First-principles data

Task: estimate the PET-OMAD-S (machine-learned potential) result for a neutral missing Sb atom (5-fold site) in monoclinic CaSb3 [No. 12] (supercell size: 32 atoms, chemical potential limit: Sb-rich).
Answer: defect formation enthalpy ΔH_f 0.76 eV

Task: estimate the optPBE-vdW result for a neutral missing Sb atom (site 1 of 5) in triclinic BiSb5Se6Te3 [No. 1] (30-atom host supercell, chemical potentials taken from the elemental phases) (remark: doubtful: it includes the strain energy of another functional's geometry).
Answer: defect formation enthalpy ΔH_f 1.58 eV

Q: What does r²SCAN+D3(BJ)-ATM give for neutral antisite Sc on the Y sublattice in orthorhombic YSc2O4 [No. 63] (42-atom host supercell, chemical potentials taken from the elemental phases) (remark: doubtful: it includes the strain energy of another functional's geometry)?
A: The defect formation enthalpy ΔH_f is 0.31 eV.

Task: estimate the r²SCAN+D3(BJ) result for a neutral S-on-Te antisite (site 2 of 3) in Sn4S5Te3 [Pm] (24-atom cell, from the pure elements).
Answer: defect formation enthalpy ΔH_f -0.77 eV

Task: estimate the BEEF-vdW result for a neutral P interstitial in InGa3Al2P6 [C2] (36-atom cell, from the pure elements) (remark: doubtful: it includes the strain energy of another functional's geometry).
Answer: defect formation enthalpy ΔH_f 3.38 eV

Task: estimate the PET-MAD-S 1.6 (machine-learned potential) result for neutral interstitial S in rhombohedral Y8GeSe3S3 [No. 166] (30-atom host supercell, chemical potentials taken from the elemental phases).
Answer: defect formation enthalpy ΔH_f -4.36 eV

Task: estimate the MACE-MPA-0 (machine-learned potential) result for a neutral Lu-on-La antisite (site 2 of 2) in La2YLuO6 [R3] (30-atom cell, from the pure elements).
Answer: defect formation enthalpy ΔH_f -0.59 eV

Task: estimate the PET-OMat-S+D3(BJ) (machine-learned potential) result for neutral antisite Al on the P sublattice (next to 1 Al and 3 In) in monoclinic In4AlP2As3 [No. 8] (30-atom host supercell, chemical potentials taken from the elemental phases).
Answer: defect formation enthalpy ΔH_f 2.91 eV